Computed values

We ran r2SCAN on aluminum [#225] (uniaxial strain ⊥ (111), zero transverse strain) (remark: past the first instability in r2SCAN) and found that its normal stress σ along the in-plane [11̄0] direction at the highest point of the stress-strain curve (σ > 0 in tension) is 6.30 GPa, its in-plane normal stress component orthogonal to [11̄0] at the stress maximum (positive if tensile) is 6.30 GPa, its smallest aluminum–aluminum separation at maximum stress between atoms that were neighbours at zero strain is 2.82 Å and its max. Al-Al interatomic distance at max. stress (zero-strain neighbor list) is 3.23 Å.